According to r2SCAN meta-GGA, V_O defect in the interface region of a-SiO2 on a-InGaZnO4 (in the amorphous InGaZnO4, 0.7 Å away from interface 2) (remark: one site in one model; one charge is only metastable; a lower structure may be missing; the same calculation in HSE06 missed its lab check) has a +2/+1 CTL referenced to the VBM of amorphous InGaZnO4 of 3.74 eV.
At the HSE06 hybrid DFT level, an O vacancy with 2 N in place of 2 O beside it near the interface of amorphous Al2O3 on amorphous InGaZnO4 (in the amorphous InGaZnO4, 0.7 Å away from interface 2) (remark: one site in one model; a metastable level; the glass itself may hold the carrier; includes a wider rearrangement of the stack; an unsure charge correction; this method missed its lab check) shows a +4/+3 CTL referenced to the VBM of amorphous InGaZnO4 of 2.24 eV.